Formula  Space group  System  Method  Remark  Result
amorphous oxide of Ga and Zn in the atomic ratio 1:5  -  O atom (bonded to 1 Ga and 3 Zn; 3.00 Å from the defect) at an O vacancy (charge 0; the missing O was bonded to 2 Ga and 1 Zn; nearest metals Ga at 1.3 Å, Ga at 1.5 Å, Zn at 2.6 Å, Zn at 3.1 Å and Zn at 3.1 Å)  r2SCAN  such values missed their lab check; a learned potential made the glass  ¹⁷O C_Q 1.35 MHz; η (EFG) 0.52
the aqueous cleavage of the W-O bond of WO2(OH)-OWO2OH (a cluster model of WO3) by HCl  -  3 further explicit waters, etchant at 1 mol/L, its parts already together, a path on which the metal first binds the new group  ωB97M-V/C-PCM//B3LYP-D4  this method missed its lab check; the change with temperature is unreliable; the metal has fewer neighbors than in many solids, so may react far more easily than its film; the metal may hold too few waters; ωB97M-V's barriers on metals are below measured ones; forms with a further bridge, which can be much lower, were left out  log₁₀(k_TST/s⁻¹) per bond (80 °C, [preassociated etchant] = 1 M) 5.2
polar orthorhombic (Pca21) Hf0.5Zr0.5O2 with Sr on 3.12% of the cation sites, compensating vacancies on 1.56% of the O sites and uncompensated vacancies on 3.12% of the O sites  -  stress-free, one quasi-random Zr16Hf15SrO61 cell  r²SCAN+rVV10  -  effective coordination number of Sr 5.8; average bond length of Sr 2.463 Å; effective coordination number of Hf 6.6; average bond length of Hf 2.126 Å; effective coordination number of Zr 6.3; average bond length of Zr 2.142 Å
boron nitride  F-43m, #216  defect pair of a vacant N site and S replacing N, charge +1, spin 1/2, about Cs symmetry, nucleus: B with 2 N at 1.55 Å, 1 S at 1.87 Å and 1 B at 2.00 Å, 2.66 Å from the atom with the most spin  HSE06  a lower, rearranged state exists; in a test radical the isotropic part was over 25% off the all-electron value  ¹¹B isotropic HFCC 128 MHz; dipolar hyperfine coupling T of ¹¹B (A∥ = a_iso + 2T) 11.0 MHz
a-InGaZnO (In:Ga:Zn = 1:2:1)  -  O atom (bonded to 2 In, 1 Ga and 1 Zn; to 2 In and 2 Ga without the defect; 3.01 Å from the defect) at an O vacancy holding two H (charge +2; as one H on metal and a hydroxyl; the missing O was bonded to 1 In, 1 Ga and 1 Zn; nearest metals Zn at 1.9 Å, Ga at 2.1 Å, In at 2.9 Å, Ga at 3.3 Å and Ga at 3.3 Å)  r2SCAN  not checked against measurements; a learned potential made the glass; without the cell's charged background, about 0.2 eV higher per unit of positive charge; with the core hole its sign may differ  O 1s BE shift (initial state only) vs. mean O BE of the defect-free film -0.33 eV; O 1s binding energy shift without final-state effects, relative to the same atom in the absence of the defect -0.53 eV
SiH2I2 on Ni/Si-terminated NiSi(111) with 6.9 preadsorbed Cl atoms/nm²  -  supercell area of 1.16 nm²  RPBE//rev-vdW-DF2  the same calculation in rev-vdW-DF2 missed its lab check on clean surfaces; it may split as it lands  surface binding energy of the adsorbate, E_b (negative if bound) 0.32 eV
aqueous-phase Ge–H bond breaking by the NH2O⁻ ion in GeH2(GeH3)-H (a molecular model of germanium)  -  explicit solvation by 3 further H2O, 1 mol dm⁻³ etchant, by an associative mechanism  ωB97M-V/SMD//B3LYP-D4  this method missed its lab check  Gibbs free energy of the reactant complex relative to the separated reactants at 25 °C 25.9 kJ mol⁻¹; first transition-state free energy with respect to infinitely separated reactants (germanium–oxygen bond formation and hydrogen transfer, 25 °C) 81.3 kJ mol⁻¹; G(first intermediate, adduct) − G(separated reactants) at 25 °C 78.8 kJ mol⁻¹; relative Gibbs energy ΔG of INT2 (bond cleaved, incoming group bound to the central atom, 25 °C, separated reactants as zero) 108.8 kJ mol⁻¹; free energy of the H-transfer transition state TS3 relative to the isolated reactants at 25 °C 119.9 kJ mol⁻¹; G(product complex) − G(separated reactants) at 25 °C 21.6 kJ mol⁻¹
adsorbate-free W(110)  -  P atom (bonded to 4 W of the surface) of reacted PCl3 (split into P (on W) and 3 × Cl (on W)), at a coverage of 0.88/nm²  r²SCAN+rVV10  other products may be lower  length of the shortest bond from phosphorus to surface tungsten 2.39 Å; maximum P–W bond distance to the substrate 2.78 Å; vertical position with respect to the top non-H surface atom prior to adsorption 1.7 Å
initially bare amorphous HfO2, then modified (added HCl: 0.8 per nm²)  -  recoil ejection of HfCl from the surface, kick along the outward normal to the group HfCl as a whole, which has 5 Hf-O bonds to the surface and whose Hf lies 2.21 Å below the highest atom, 1.19 nm² cell at 0 K, one trajectory after a recoil of 25.37 eV, the departing fragment being the kicked atoms with any ligands that hung on them, less any that have broken away  r²SCAN molecular dynamics  may be off, as the trajectory didn't conserve energy well; a learned potential made the glass  drag-back force on the escaping fragment at 11.8 fs 5.29 eV/Å; drag-back force on the escaping fragment at 22.3 fs 7.22 eV/Å; drag-back force on the escaping fragment at 34.3 fs 7.70 eV/Å; drag-back force on the escaping fragment at 47.8 fs 6.83 eV/Å; drag-back force on the escaping fragment at 62.8 fs 4.51 eV/Å; drag-back force on the escaping fragment at 80.8 fs 4.11 eV/Å
dissociation of adsorbed SiH4 into SiH3* and H* on Si-terminated CoSi2(111) bearing 6.3 CH2CHCH2 per nm²  -  supercell area of 1.12 nm²  r²SCAN+rVV10//rev-vdW-DF2  the same calculation in rev-vdW-DF2 missed its lab check on clean surfaces' barriers; the barrier may be too high, as the path starts above the reactants' lowest state; the surface itself rearranges; the layer rearranges into a higher form than its reference, and a lower one may exist; the search may have missed a lower arrangement of the layer; the barrier may be too low, as DFT didn't follow the whole path  E_TS relative to the gas-phase reactant 2.20 eV
Si2Cl6 adsorbed on Cl-terminated Si(111), with one Cl on each top Si atom  -  not dissociated, surface concentration 0.87E14 cm-2  r²SCAN+rVV10  -  d_min(Cl_ads···Cl_surf), nonbonded 3.46 Å; largest Si-Cl bond length change, adsorbed minus free molecule 0.002 Å; largest Si-Si bond length change, adsorbed minus free molecule 0.000 Å
amorphous oxide of In and Zn in the atomic ratio 5:1  -  O atom (bonded to 3 In and 1 Zn; 3.55 Å from the defect) at an O vacancy (charge 0; the missing O was bonded to 3 In; nearest metals In at 1.6 Å, In at 1.7 Å, In at 2.0 Å and In at 3.8 Å)  LAK on r²SCAN geometries  such values missed their lab check; a learned potential made the glass; the sign means little, as η is near 1  ¹⁷O C_Q -2.96 MHz
the aqueous oxidation of the Si-Si bond of SiF3-SiH3 (a cluster model of silicon) by HO2⁻  -  3 further explicit waters, etchant at 1 mol/L, multistep oxidation  r²SCAN-D4/SMD//B3LYP-D4  this method missed its lab check; in ωB97M-V/SMD it lies below a neighboring minimum, so is no barrier from that side  ΔG(separated reactants → Si-O cleavage TS3) at 25 °C -38.9 kJ mol⁻¹
TS2 for cleavage of the Si–N bond of Si(NH2)3–NH2 (silicon nitride cluster model) by aqueous H3PO4  -  4 further explicit waters, etchant at 1 mol/L, associative path; at this point: 3 H transfers  ωB97M-V/SMD//B3LYP-D4  -  Si-N Wiberg bond order (bond to the leaving group) 0.83; charge of the central Si in Knizia's intrinsic atomic orbital scheme 1.73 e; IAO partial charge of the leaving nitrogen atom -1.04 e
gas-phase dissociative electron attachment e⁻ + Ti(NMe2)3(SMe) → Ti(NMe2)3 + SMe⁻  -  -  r²SCAN-D4//ωB97X-D3(BJ)  not checked against measurements  minimum energy thermochemically required for the reaction at 0 K 1.77 eV
GaAs(110) (clean surface)  -  C atom (bonded to 3 H and Pt; C-Pt 2.03 Å) of intact adsorbed Pt(MeCp)Me3, at a coverage of 0.74/nm²  r²SCAN on r²SCAN+rVV10 geometries  partly dissociated, with a bond stretched by over 18%; less sure, as electrons probably drifted into a level that the hole pulls down  final-state Bader charge of C, including the core-hole charge -1.03 e; Bader electron gain ΔN of the adsorbate in response to core ionization (overestimates the transferred charge) 0.28
the gas-phase protolysis Ti(NH2)I3 + NH3 → Ti(NH2)2I2 + HI  -  -  ωB97M-V//ωB97X-D3(BJ)  this method missed its lab check on activation energies; the saddle lies below the separated products  enthalpic barrier at 298 K from infinitely separated reactants along the singlet reaction path 44.9 kJ mol⁻¹
a free-standing (010) film of 6 cation layers cut from polar orthorhombic (Pca21) ZrO2  -  polar axis c, with 1 NH3 taken up on each face per 27 Å² cell  LDA on r²SCAN+rVV10 geometries  not checked against measurements; the bare film is only metastable  mean NH3 uptake energy per molecule, relative to the adsorbate-free film (negative if downhill) -1.786 eV
amorphous oxide of In and Zn in the atomic ratio 1:2  -  O atom (bonded to 4 Zn; 3.46 Å from the defect) at interstitial H (charge -1; as a hydroxyl; nearest metals Zn at 2.5 Å, Zn at 2.6 Å, Zn at 2.6 Å, In at 2.7 Å and In at 2.7 Å)  LAK on r²SCAN geometries  such values missed their lab check; a learned potential made the glass; it may ionize in a larger cell; metals trap two of the electrons, and in HSE06 such forms are almost never as stable as charge +1; includes a lasting rearrangement of the glass  ¹⁷O C_Q 2.98 MHz
Aurivillius-phase SBT  Cmc21, #36  B replacing Ta  DD-RSH-CAM  a charge may not be stable  ε(+3/+2) − E_v 1.48 eV; E_c − ε(+3/+2) 2.96 eV; ε(+2/+1) − E_v 1.60 eV; E_c − ε(+2/+1) 2.83 eV
a-InGaZnO (In:Ga:Zn = 1:4:1)  -  O atom (of a hydroxyl; neighbours Ga at 1.93 Å (which has 4 O), In at 2.21 Å (5 O); H at 0.974 Å; 0.97 Å from the defect) at interstitial H (charge +1; as a hydroxyl; nearest metals Ga at 2.4 Å, Ga at 2.6 Å, In at 2.6 Å, Zn at 2.8 Å and In at 3.3 Å), spectrum broadened by 1 eV, photon energies calibrated using the experimental ZnO peak  LAK with a full core hole on r²SCAN geometries  such values missed their lab check; a learned potential made the glass; includes a lasting rearrangement of the glass  O K-edge absorption threshold (taken at a cross-section of 0.25 Mb) 533.66 eV; O K-edge absorption centroid position in the 528–548 eV window 539.26 eV; X-ray energy at which the O K-edge absorption has its only peak 535.7 eV
a-InGaZnO (In:Ga:Zn = 1:3:2)  -  O atom (bonded to 1 Ga and 2 Zn; to 1 Ga and 3 Zn without the defect; 2.96 Å from the defect) at an O vacancy holding one H (charge +1; as H on metal; the missing O was bonded to 1 Ga and 3 Zn; nearest metals Zn at 1.9 Å, Zn at 1.9 Å, Ga at 2.4 Å, Zn at 3.0 Å and Ga at 3.4 Å)  r2SCAN  such values missed their lab check; a learned potential made the glass  ¹⁷O C_Q 4.42 MHz; η (EFG) 0.83
rock-salt MgO with 2 Ga for Mg and 1 Mg vacancy in 16 formula units  -  lowest arrangement found, stress-free, space group I4/mmm, pseudocubic axes a ≤ b ≤ c  LDA  not checked against measurements  a 4.155 Å; b-axis length 4.155 Å; unit cell parameter c 4.168 Å; V/Z 17.99 Å^3
wurtzite AlN  P63mc  Ge on Al's site next to a vacancy of N, charge -3, spin 1/2, about Cs symmetry  HSE06  -  spin population summed over all Al atoms 0.27 electrons; spin population summed over all Ge atoms 0.39 electrons; spin population summed over all N atoms 0.34 electrons